Computed values

LAK on r2SCAN geometries gives a Zn atom (bonded to 4 O; 3.83 Å from the defect) at interstitial H (charge -1; as H on metal; nearest metals Zn at 1.7 Å, Zn at 1.7 Å, Zn at 2.4 Å, Zn at 2.5 Å and Zn at 3.0 Å) in a-InGaZnO₄ (cooling rate 270 K/ps) (remark: such values missed their lab check; a learned potential made the glass; usually not the lowest form at this charge) a ⁶⁷Zn quadrupole coupling C_Q (eQV_zz/h) of 25.0 MHz.